{"compound": "amorphous form of InGaZnO4", "system": "Zn atom (bonded to 5 O; 3.90 Å from the defect) at interstitial H (charge -1; as a hydroxyl; nearest metals Zn at 2.2 Å, Ga at 2.4 Å, Ga at 2.6 Å, In at 2.7 Å and Ga at 3.1 Å)", "method": "r2SCAN", "remark": "not checked against measurements; a learned potential made the glass; the structure isn't a minimum in HSE06; metals trap two of the electrons, and in HSE06 such forms are almost never as stable as charge +1; includes a lasting rearrangement of the glass; without the cell's charged background, about 0.2 eV higher per unit of positive charge; with the core hole its sign may differ", "initial-state Zn 1s binding energy relative to the average for zinc in the defect-free film [eV]": -0.51, "ΔE_B(Zn 1s, initial state) with respect to the same site in the defect-free cell [eV]": -0.23}